DFT results

At the r²SCAN+rVV10//rev-vdW-DF2 level, the reaction Ni(EtCp)* + O* → Ni* + cyclo[C(CH2CH3)(O)CHCHCHCH]* on Ni(111) (remark: the same calculation in rev-vdW-DF2 missed its lab check; close to its periodic image, so may depend on the cell's size; DFT didn't follow the whole path) shows an E$_{act}$ vs. separately adsorbed reactants of 1.87 eV.

According to rev-vdW-DF2, the surface reaction AlH(CH$_{3}$)$_{2}$F(ads) + TiF$_{3}$(ads) → Al(CH$_{3}$)$_{2}$F(ads) + TiHF$_{3}$(ads) on Al-terminated Al$_{3}$Ti(110) (remark: this method missed its lab check) has an E$_{act}$ vs. separately adsorbed reactants of 0.24 eV.

According to rev-vdW-DF2, the reaction Mo(Cp)* + H* → Mo* + CpH* on Mo(321) (remark: this method missed its lab check; the saddle is only one stage's, and another may be higher; DFT didn't follow the whole path) has an E$_{act}$ vs. separately adsorbed reactants of 1.72 eV.

At the RPBE//rev-vdW-DF2 level, Ta(NH$_{2}$)F$_{5}$* + H* → Ta(NH$_{2}$)F$_{4}$* + HF* on the N-terminated ε-TaN(10$\bar{1}$1) surface (remark: a bond is so stretched that an adsorbate may be little more than its pieces; freeing the products takes more than this barrier; the barrier may be far too high, as the path may not begin at the reactant's lowest pose; the path may not begin at the reactant's pose; only an estimate, as no saddle converged; a reactant or product has no intact minimum) shows an E$_{act}$ vs. separately adsorbed reactants of 1.23 eV.

At the r²SCAN+rVV10//rev-vdW-DF2 level, adsorbed NH$_{2}$ + adsorbed O → adsorbed NH + adsorbed OH on Si-terminated NbSi$_{2}$(10$\bar{1}$2) (remark: the same calculation in rev-vdW-DF2 missed its lab check; the surface itself rearranges; the barrier may be too low, as DFT didn't follow the whole path) shows an E$_{act}$ vs. separately adsorbed reactants of 1.34 eV.

According to RPBE//rev-vdW-DF2, the reaction TiCp2* + H* → Ti(Cp)* + CpH* on N/Ti-terminated TiN(100) (remark: the saddle is only one stage's, and another may be higher; DFT didn't follow the whole path) has an E$_{act}$ vs. separately adsorbed reactants of 1.17 eV.

At the r²SCAN+rVV10//rev-vdW-DF2 level, the reaction TiF4* + AlCl3* → AlCl3F* + TiF3* on Al-terminated γ-TiAl(110) (remark: the same calculation in rev-vdW-DF2 missed its lab check; the slab's lower magnetic state isn't used) shows an E$_{act}$ vs. separately adsorbed reactants of 0.92 eV.

According to RPBE//rev-vdW-DF2, the reaction Ru(cymene)(chd)* + O* → Ru(cyclo[C(CH(CH2)(CH3))CHCHC(CH3)CHCH])(chd)* + OH* on Ru(10-15) precovered with 5.9 O per nm² (1.69 nm² cell, chd: 1,3-cyclohexadiene, cymene: p-cymene) (remark: the layer rearranges into a higher form than its reference, and a lower one may exist; an adsorbed state may be short-lived; it may split as it lands; the search may have missed a lower arrangement of the layer) has an E$_{act}$ vs. separately adsorbed reactants of 1.67 eV.

At the rev-vdW-DF2 level, the reaction Rh(Me-amd)(CO)2* + H* → Rh(CO)2* + HMe-amd* on Rh(111) (HMe-amd: N,N'-dimethylacetamidine, Me-amd: N,N'-dimethylacetamidinate) (remark: this method missed its lab check; DFT didn't follow the whole path) shows an E$_{act}$ vs. separately adsorbed reactants of 0.87 eV.

At the optB88-vdW//rev-vdW-DF2 level, the BH$_{3}$ + F → BH$_{2}$ + HF reaction with all species adsorbed on Ir(111) (remark: the same calculation in rev-vdW-DF2 missed its lab check) shows an E$_{act}$ vs. separately adsorbed reactants of 0.53 eV.

At the RPBE//rev-vdW-DF2 level, the reaction between adsorbed Al(N(CH$_{3}$)$_{2}$)2 and adsorbed CuCl that yields adsorbed Al(N(CH$_{3}$)$_{2}$)2Cl and an adsorbed Cu atom on the Al-terminated (001) surface of θ-CuAl$_{2}$ (remark: the barrier may be too low, as DFT didn't follow the whole path) shows an E$_{act}$ vs. separately adsorbed reactants of 0.45 eV.

According to rev-vdW-DF2, the reaction HI* + O* → OH* + I* on Al/Rh-terminated RhAl(110) (remark: this method missed its lab check; the top lies below the separated reactants or products) has an E$_{act}$ vs. separately adsorbed reactants of -0.03 eV.